crystal; system; theory; remark; result
the reaction MoH2Cp2* + H* → MoH2(Cp)* + CpH* on Mo(111); -; harmonic transition-state theory on r2SCAN+rVV10//rev-vdW-DF2; "the same calculation in rev-vdW-DF2 missed its lab check on barriers; the saddle is only one stage's, and another may be higher; the barrier may be far too high, as the path may not begin at the reactant's lowest pose; DFT didn't follow the whole path"; log10 of the reverse rate constant in s⁻¹ at 300 °C, per site at unit coverages -1.0
reaction Ru(PhEt)(chd)* + O* → Ru(cyclo[C(CHCH3)CHCHCHCHCH])(chd)* + OH* on Ru(10-11); PhEt: ethylbenzene, chd: 1,3-cyclohexadiene; harmonic transition-state theory on rev-vdW-DF2; "this method missed its lab check on barriers; an adsorbate's ring lies on the surface, and has nearly left its metal"; log10 of the reverse rate constant in s⁻¹ at 300 °C, per site at unit coverages -25.4
the reaction N2O* → N2* + O* on Ir(111) precovered with 3.1 acac per nm²; 1.61 nm² cell, acac: acetylacetonate; harmonic transition-state theory on optB88-vdW//rev-vdW-DF2; "the same calculation in rev-vdW-DF2 missed its lab check on clean surfaces' barriers; the layer rearranges into a lower form than its reference; the layer has a lower arrangement that the search missed; the search may have missed a lower arrangement of the layer"; log10 of the reverse rate constant in s⁻¹ at 300 °C, per site at unit coverages -1.0
SiH₂Cl₂(ads) → SiH₂Cl(ads) + Cl(ads) on iPr-amd-precovered (1.3 nm⁻²) Co/Si-terminated CoSi(100); 1.56 nm² cell, iPr-amd: N,N'-diisopropylacetamidinate; harmonic transition-state theory on r2SCAN+rVV10//rev-vdW-DF2; "the same calculation in rev-vdW-DF2 missed its lab check on clean surfaces' barriers; the barrier may be too high, as the path starts above the reactants' lowest state; the slab's lower magnetic state isn't used"; "log10 of the reverse rate constant in s⁻¹ at 300 °C, per site at unit coverages 3.7; log10 of the reactive uptake coefficient at 300 °C, excluding site blocking by the layer 0.0"
reaction Rh(CH2CHCHCH2)(Cp)* + O* → Rh(Cp)* + CH2CHCHCH2O* on Rh(211); -; harmonic transition-state theory on rev-vdW-DF2; "this method missed its lab check on barriers; an adsorbate's ring lies on the surface, and has nearly left its metal; the path may rise further; a much lower path may exist; only an estimate, as no saddle converged"; log10 of the reverse rate constant in s⁻¹ at 300 °C, per site at unit coverages -7.6